Computed values

## AlGaNi₄Mn₂ (P4/mmm, no. 123)
DFT (r2SCAN) results
DOS(E_F): 0.38 per eV per atom

## CuMgCa (P2₁/c, no. 14)
DFT (r2SCAN) results
DOS(E_F): 0.51 per eV per atom